Ga2AlInSe2S2 in #156, superlattice with a 2 + 2 repeat / SevenNet-0+D3(BJ) (machine-learned potential) / cell volume per atom 24.1 Å^3/atom
Hf3Ti3Te4Se2 in #155, superlattice with a 1 + 1 repeat / PBEsol / cell volume per atom 20.3 Å^3/atom
scheelite-type CaSeO4 / r²SCAN / cell volume per atom 12.5 Å^3/atom
ZrNb2Cd in #131 / HISS / cell volume per atom 19.4 Å^3/atom
BaPtGaSn2 in #107 / r²SCAN / cell volume per atom 25.2 Å^3/atom
La2Y2GePTe2 in #65, superlattice with a 1 + 1 repeat / PBEsol / cell volume per atom 28.2 Å^3/atom
U2AsPS2 in #129, superlattice with a 1 + 1 repeat / PBEsol / cell volume per atom 18.5 Å^3/atom
Ti6ZnSn in #123, superlattice with a 1 + 1 repeat / r²SCAN / cell volume per atom 17.0 Å^3/atom
Mo3W3Si2 in R32, 1 + 1 superlattice / vdW-DF3-opt1 / cell volume per atom 14.7 Å^3/atom
In2AlGaN3As in #156, superlattice with a 2 + 2 repeat / MACE-MPA-0 (machine-learned potential) / cell volume per atom 16.3 Å^3/atom
Ta3Nb3Pt2 in #155, superlattice with a 1 + 1 repeat / PET-MAD-S 1.6 (machine-learned potential) / cell volume per atom 17.1 Å^3/atom
LaPtGe2 in #63 / r²SCAN / cell volume per atom 21.2 Å^3/atom
Cs2CAs2 in #12 / PBEsol / cell volume per atom 38.4 Å^3/atom
NaCuClI in P3m1 / HSE06 / cell volume per atom 29.6 Å^3/atom
TiVB2 in Pmc21, 1 + 1 superlattice / MACE-MPA-0 (machine-learned potential) / cell volume per atom 9.8 Å^3/atom
Ga4P2SbAs in #6, superlattice with a 2 + 2 repeat / PBEsol / cell volume per atom 22.6 Å^3/atom